First-principles data

According to r2SCAN+rVV10 on rescaled rev-vdW-DF2 geometries, a single I dopant replacing a host atom 3.7 Å under the Rh(100) surface (remark: the same calculation in rev-vdW-DF2 missed its lab check on pure metals) has a formation energy of substitutional I on the Rh site relative to HI(g) − 1/2 H₂(g) and Rh(s) of 2.44 eV.
According to rev-vdW-DF2 on r2SCAN+rVV10 geometries, the reaction Si-CH3 + HCl → Si-Cl + CH4 of one molecule with one Si-CH3 bond in carbon-doped oxide (SiCOH) with one CH3 per Si (amorphous Si₂₂C₂₂O₃₃H₆₆ model) (one typical bond, r = 1.84 Å, θ(Si–C–X) = 111°/111°/111°, nearest neighbors of attacked Si: 3 O and 1 C, of leaving C: 3 H and 1 Si) (remark: barely checked against measurements; the glass is a bond-switching model; probably about 0.2 eV too low, to judge by coupled cluster on molecules) has a TS energy (relative to the isolated molecule and bare glass) of 1.58 eV and an Ea (from the molecule's lowest state next to the bond) of 2.08 eV.
According to optB88-vdW//PBE0-D3(BJ), the gas-phase reaction CH2CCHC(CH2)OH → CH2CCHC(CH2)O + H (remark: not checked against measurements) has an enthalpy of reaction at 298 K of 340.6 kJ/mol.
At the DFT (PBEsol) level, polar orthorhombic ZrO₂ (space group 29) with a cation-site Ti fraction of 3.12% (zero external stress, random alloy modelled by one Zr₃₁TiO₆₄ SQS) (remark: not checked against measurements) shows an average ion-clamped dielectric constant ε∞ of 5.59.
At the HSE06-D3//r2SCAN+rVV10 level, H₂O adsorbate on NH₂-modified α-cristobalite SiO₂(101) (NH₂: 4.9 nm⁻²) (intact molecule, surface coverage 0.61 nm^-2) (remark: not checked against measurements; the surface is metastable, as it has a lower form) shows a ΔE_ads (negative means binding) of -0.53 eV.
According to HSE06-D3(BJ)//r2SCAN+rVV10 with a ωB97M-V cluster correction, the etch step (*N)2(*NH)SiF + PF5(g) → (*N)2SiF2···*NH(PF4) (PF5 adding across the Si-N back bond (to *NH)) on β-Si3N4(0001) with 6.0 NH2 and 6.0 NH per nm² (1.50 nm² cell) (remark: not checked against measurements) has a ΔE_ads prior to reaction (< 0 when bound) of -0.48 eV.
According to r2SCAN with semicore states, an O atom (bonded to 2 In and 1 Zn at 1.94 to 2.23 Å) in amorphous InGaZnO4 of low density (5.24 g/cm³) (defect-free, quenched sample 4) (remark: such values missed their lab check; a learned potential made the glass) has a ¹⁷O quadrupole coupling C_Q (eQV_zz/h) of 4.47 MHz.
At the PW6B95-D3(BJ)//ωB97X-D3(BJ) level, the gas-phase silylation Si(CH3)3(N(CH3)2) + Si2H6 → CH3Si(CH3)2SiH3 + SiH3N(CH3)2 (remark: not checked against measurements) shows a ΔH_rxn at 298 K of 13.7 kJ/mol.